otherwise H-passivated (111) surface of Si, band of the Si-H stretch of SiH bonded to three Si (one mode per cell) at the reacting site after the step Si2H6(g) → Si2H5* + H* (at two neighbouring top atoms (bare Si and bare Si)), 1.2 nm² supercell by GGA-PBEsol (remark: not checked against measurements; the product may have lower forms; rough, from few k-points) → infrared intensity per cell, sum of the two in-plane polarizations 1.3 km/mol
ordered Hf0.5Zr0.5O2 (space group Pc, #7), F–F complex (F_{O}–F_{O}), polar orthorhombic phase, Hf and Zr in alternate (001) planes, charge +1, spin 1/2, on the O site with 1 Hf and 2 Zr at a mean 2.11 Å and the O site with 2 Hf and 1 Zr at a mean 2.11 Å, about C1 symmetry, nucleus: O with 2 Hf at 2.02 to 2.15 Å and 1 Zr at 2.14 Å, 3.52 Å from the atom with the most spin by HSE (remark: this charge is never the stable one) → ¹⁷O isotropic hyperfine coupling constant -16.9 MHz, anisotropic ¹⁷O hyperfine coupling constant b (A∥ = a + 2b) -2.40 MHz, quadrupolar coupling constant χ of oxygen-17 1.80 MHz, nuclear quadrupole coupling asymmetry η 0.41, site spin magnetisation (Voronoi-cell integration) 0.040 electrons, integrated s spin density inside the atomic PAW sphere 0.002 electrons
CH3CCHCCH3(a) → CH3CCHCCH2(a) + H(a) on CoSi2(110)-Co/Si by RPBE//rev-vdW-DF2 (remark: not checked against measurements) → reaction energy at infinite separation of the adsorbed species 0.46 eV
reaction NiCp(NO)* → Ni(cyclo[CCHCHCHCH])(NO)* + H* on Si-terminated NiSi2(111) precovered with 5.2 I per nm², 1.15 nm² surface supercell by rev-vdW-DF2 (remark: this method missed its lab check on clean surfaces' barriers) → transition-state energy relative to the gas-phase reactant 0.57 eV
HCOOH* → COOH* + H* on acac-precovered Ir(111) (1.9 acac/nm²), 1.61 nm² cell, acac: acetylacetonate by rev-vdW-DF2 (remark: not checked against measurements) → reaction energy at infinite separation of the adsorbed species -0.89 eV
scandium trialuminide (Al3Sc) (space group Pm-3m, #221), L1₂ structure, shear on (001) along [100], all other stresses relaxed by r²SCAN → true stress in shear at 21% strain 10.2 GPa
Al3Zr (space group I4/mmm), free-standing 0.81 nm diameter [100] nanowire, D023 structure, 12 atoms per repeat, as Al9Zr3, 300 K, current along the wire by RPBE on rescaled r2SCAN geometries (remark: not checked against measurements; functionals differ widely on its moments; its moments gain little, and may vanish with more k-points) → conductance in the ballistic limit 4.65 G₀, Sharvin conductance per unit area 0.683 ×10¹⁵ S/m², ballistic conductance per area normalized to the bulk value 1.60, relative conductivity σ/σ_bulk (constant-τ approximation, same τ for both) 0.728, percentage of ballistic conductance carried by majority-spin electrons 50 %
reaction Rh(MeCp)(chd)* → Rh(cyclo[C(CH2)CHCHCHCH])(chd)* + H* on Rh(211) precovered with 7.9 NH per nm², 1.78 nm² cell, chd: 1,3-cyclohexadiene by r2SCAN+rVV10//rev-vdW-DF2 (remark: the same calculation in rev-vdW-DF2 missed its lab check on clean surfaces' barriers; the slab's lower magnetic state isn't used) → activation energy from the adsorbed reactant 1.46 eV, transition-state energy relative to the gas-phase reactant 0.21 eV
ordered AlSb0.75As0.25 (space group P-43m, #215), Fe interstitial, atomically ordered alloy by DD-RSH-CAM → nearest-neighbour Fe–Al distance, charge state +2 2.81 Å, nearest-neighbour Fe–Al distance, charge state +1 2.74 Å, nearest-neighbour Fe–Al distance, charge state 0 2.89 Å
gaseous SbMe2(NHtBu), name: (tert-butylamido)dimethylantimony by binary-encounter-Bethe (BEB) theory on Hartree-Fock orbitals with an ωB97M-V threshold (remark: this method missed its lab check) → maximum of the total ionization cross section σ_ion(E) for electron collisions 23.5 Å²
elemental ruthenium (Ru) (space group P63/mmc, #194), atomic P_ads on the (0001) face, unreconstructed, stepped (01-19) surface, average terrace width 10.5 Å, A and B steps alternating, at the close-packed B step (triangular microfacet), P adsorbed at the step at one per 8.1 Å of step, bonded to 1 step-foot Ru, 2 terrace Ru and 2 upper-edge Ru by GGA-PBEsol → vertical position with respect to the bulk-terminated step edge (positive upward) -0.37 Å, signed horizontal distance from the ideal, unrelaxed step edge (downhill positive) 2.08 Å, d_min(P-Ru) 2.29 Å
reaction Mo((CH3)3CN)2(N(CH3)2)2* → Mo(CH3C(CH2)(CH3)N)((CH3)3CN)(N(CH3)2)2* + H* on Mo(321) precovered with 1.8 (CH3)3CN per nm², 1.67 nm² surface supercell by rev-vdW-DF2 (remark: this method missed its lab check on clean surfaces' barriers; it may split as it lands) → activation energy from the adsorbed reactant 0.55 eV
rutile germanium(IV) oxide (space group P42/mnm, #136), Rh substituting for Ge, most stable geometry for each charge state by HSE (remark: the supercell may bias an open shell's anisotropy; not checked against measurements) → lowest diagonal component of the elastic dipole tensor in its principal axes, for charge state +1 and a Fermi level at the valence band edge (positive if it swells the crystal) 3.1 eV, median eigenvalue of P_ij for q = +1 and E_F = E_v (positive = lattice expansion) 5.7 eV, highest elastic dipole principal value for the defect with charge +1, Fermi level at the top of the valence band (expansion positive) 9.0 eV
bare GaN(10-10) surface, surface Ga atom (bonded to 3 N, and to C of the adsorbate; 0.1 Å above the adsorbate-free surface's top heavy atom) beside reacted AlMe2(OiPr) (split into C4H10AlO (on Ga and N) and CH3 (on Ga)), surface coverage 1.01 nm⁻² by PBEsol ΔSCF on r2SCAN+rVV10 geometries (remark: its lab check passed, but had no case like this; its calibration, in a metal, may not carry over; other products may be lower) → Ga 2p3/2 BE (vs. E_vac of the adsorbate-free surface, one-point calibration to experiment) 1121.44 eV
clean (11-20) AlN, reaction Si2H6(g) → SiH3* + SiH3* (dissociative adsorption; SiH3 goes to the N atom and SiH3 to the Al atom) at two bonded surface atoms (bare Al and bare N), 1.07 nm² surface cell by r2SCAN+rVV10 → μ_z(TS) − μ_z(initial surface) per cell with z pointing out of the surface -0.08 e Å, change in the cell's outward dipole with the products adsorbed, from the surface before the step -0.01 e Å
Mo(110)/w-Al0.67Sc0.33N(0001)/Mo(110) capacitor in short circuit, 8 cation planes thick, ordered alloy with zigzag chains of the rarer cation, bcc Mo strained to fit the film, abrupt single-domain model, polarized from bottom to top, with one N vacancy in the outermost layer at the top interface, one per 83 Å², neutral cell, planes counted from the interface that the polarization points away from by r2SCAN+rVV10 (remark: not checked against measurements) → local cation–anion polar displacement normal to the interface at cation plane 7 0.50 Å, local cation–anion polar displacement normal to the interface at cation plane 8 0.61 Å
PSG with a 1:8 P:Si atomic ratio (modeled as Si32P4O74), reaction P=O + H2 → P(H)-OH of one molecule with one P=O bond, at one representative 1.45 Å bond, attacked P with P–O bond lengths of 1.45, 1.55, 1.58 and 1.58 Å, double-bonded O bound to 1 P by r2SCAN+rVV10 (remark: this method missed its lab check on reaction energies; the glass is a bond-switching model) → Δ_rG at 25 °C and gas partial pressures of 1 bar each 1.30 eV, Δ_rG at 400 °C and gas partial pressures of 1 bar each 1.80 eV, Δ_rG at 900 °C and gas partial pressures of 1 bar each 2.47 eV
gaseous SiMe2Cl2, name: dichlorodimethylsilane by G0W0@ωB97X-D3(BJ)//ωB97X-D3(BJ) (remark: not checked against measurements) → binding energy of occupied level 9, counted from the highest, with levels of like energy grouped 22.9 eV, binding energy of occupied level 10, counted from the highest, with levels of like energy grouped 23.3 eV, binding energy of occupied level 11, counted from the highest, with levels of like energy grouped 25.0 eV, binding energy of occupied level 12, counted from the highest, with levels of like energy grouped 25.7 eV
self-trapped holes (a peroxide at charge +2) in amorphous In-Ga-Zn oxide (In:Ga:Zn = 2:1:2), on atoms within a few Å of an O site at the valence band maximum, originally bonded to Zn at 1.91 Å, Zn at 1.95 Å, In at 2.04 Å and Zn at 2.22 Å by r²SCAN (remark: a learned potential made the glass; not checked against measurements, and a related check on crystals missed; one site in one model; the holes would rather be in the valence band) → (2+/0) level's depth below the conduction band minimum 1.36 eV, (2+/0) level relative to the valence band maximum -0.09 eV
magnesium monoxide (MgO) (space group Fm-3m, #225), vanadium substituting for Mg, most stable geometry for each charge state by DD-r2SCAN (remark: the supercell may bias an open shell's anisotropy; not checked against measurements) → dE_f/dε_∥ ((001) biaxial strain, tension positive, charge state +1, E_F = E_VBM) -10 meV/%, rate of change of formation energy with axial tensile strain, stress applied along [110] only, charge +1, electron chemical potential at the valence band maximum -5 meV/%
titanium disilicide (TiSi2) (space group Cmcm, #63), Rh impurity, Δμ_i ≤ 0 and vacancy E_f ≥ 0 as the only bounds on the rich limits, no limits from other compounds by r²SCAN (remark: this method missed its lab check) → equilibrium activation energy Q for diffusion via Ti vacancies in the Ti-rich limit, measured from its lowest-energy site 9.93 eV, equilibrium E_a for Si-vacancy-assisted diffusion from the ground-state site, Ti-rich 1.39 eV, equilibrium E_a for Ti-vacancy-assisted diffusion from the ground-state site, Si-rich 6.40 eV, equilibrium activation energy Q for diffusion via Si vacancies in the Si-rich limit, measured from its lowest-energy site 2.09 eV
amorphous 5:1:6 indium-gallium-zinc oxide, O atom (bonded to 1 In, 1 Ga and 1 Zn; 2.88 Å from the defect) at an O vacancy holding two H (charge +2; as one H on metal and a hydroxyl; the missing O was bonded to 4 Zn; nearest metals Zn at 1.9 Å, Zn at 1.9 Å, Zn at 2.0 Å, Zn at 2.0 Å and Ga at 3.6 Å) by HSE06 on r2SCAN geometries (remark: such values missed their lab check; a learned potential made the glass) → ¹⁷O NMR quadrupolar coupling parameter C_Q 4.46 MHz
baddeleyite-type hafnium(IV) oxide, N–La complex (N_{O}–La_{Hf}), charge -1, spin 1/2, on the O site with 4 Hf at a mean 2.20 Å, about C1 symmetry, nucleus: O with 3 Hf at 2.05 to 2.15 Å, 2.79 Å from the atom with the most spin by r2SCAN on HSE06 geometries (remark: this charge is never the stable one; in a test radical the isotropic part was over 25% off the all-electron value) → ¹⁷O isotropic hyperfine coupling constant -10.3 MHz, anisotropic ¹⁷O hyperfine coupling constant b (A∥ = a + 2b) -6.17 MHz
rhombohedral barium metatitanate, Ru substituting for Ba by DD-RSH-CAM (remark: a further charge may be stable) → most positive thermodynamically stable charge state 4 e
near-interface H_i at the GaN(0001)/Al2SiO5 interface, a-Al2SiO5/GaN(0001) (Ga face) interface 1, 1.8 Å into the a-Al2SiO5, 1 O bonded at q = +1, 1 Si bonded at q = -1 by HSE (remark: one site in one model; includes a wider rearrangement of the stack; not converged with the cell's size; its depth differs with its charge; this method missed its lab check) → E_t − E_v (+1/-1), GaN 2.87 eV, trap depth below the GaN conduction band edge, +1/-1 transition 0.34 eV, ε(+1/-1) − E_VBM, a-Al2SiO5 3.68 eV, thermodynamic transition level (+1/-1), energy below the conduction band minimum of amorphous Al2SiO5 2.04 eV
amorphous In-Zn-O with In:Zn = 1:1, O atom (neighbours Zn at 1.90 Å (which has 4 O), Zn at 1.98 Å (4 O), Zn at 2.00 Å (4 O), In at 2.13 Å (5 O)), melt-quench model no. 7, without defects by HSE06 ΔSCF on r2SCAN geometries (remark: not checked against measurements; a learned potential made the glass) → O 1s XPS binding energy shift vs. the mean over O atoms in the defect-free film 0.03 eV
zinc-blende ZnSe, vacancy on the Se sublattice, total magnetic moment 0 μB for q = +2 and 1 μB for q = +1 by HSE (remark: one charge is never the lowest (negative U); such values missed their lab check) → Franck–Condon energy E_FC in final charge state +2, from the ground-state geometry of initial charge state +1 1.05 eV
bare Al(111) substrate, ordered monolayer of the alcohol C10H5F17O (R-OH → RO* + ½ H2, R = 1H,1H,2H,2H-perfluorodecyl), 3.63 molecules per square nanometre, with 1 in the computational cell by optB88-vdW on rev-vdW-DF2 geometries (remark: not checked against measurements; noisy by about 0.05 eV) → bare-substrate work function 4.23 eV
Ge dangling bond (back-bonds to two Ge and one Si) near the interface of SiO2 on strain-relaxed Si0.25Ge0.75(001), 0.5 Å into the Si0.25Ge0.75 from interface 2, total charge +1, reaction: Ge-H → bare Ge + H in a nearby bond by HISS + transition-state theory with a kT/h prefactor (remark: one path at one site in one model; more than one step, with one saddle converged; a carrier stays in the bands, so the reacting atoms have another charge; the same calculation in HSE06 missed its lab check) → log10 of the ZPE-corrected forward rate constant in s⁻¹ at 125 °C -16.4, log10 of the ZPE-corrected forward rate constant in s⁻¹ at 400 °C -4.2, common logarithm of the zero-point-corrected back-reaction rate in s⁻¹ at 125 °C 3.5, common logarithm of the zero-point-corrected back-reaction rate in s⁻¹ at 400 °C 7.6
cobalt interstitial in amorphous Ta2O5, charge +3, Fermi level at the gap centre, ⟨lowest-energy site⟩ averaged over the simulation cells by HSE06 on r2SCAN geometries (remark: not checked against measurements; a learned potential made the glass) → incorporation energy relative to an isolated Co atom -4.23 eV
O on C's site with added H near the interface of SiO2 on 4H-SiC(11-20), 2.5 Å into the 4H-SiC from interface 1 by HISS (remark: one site in one model; not checked against measurements) → passivation energy (negative if exothermic) relative to molecular H2, for E_F at the 4H-SiC mid-gap -0.79 eV
AlH(CH3) adsorbed on the Al/Ru-terminated RuAl(110) surface by rev-vdW-DF2 (remark: this method missed its lab check) → formation energy from bulk Al and gaseous CH4 -1.68 eV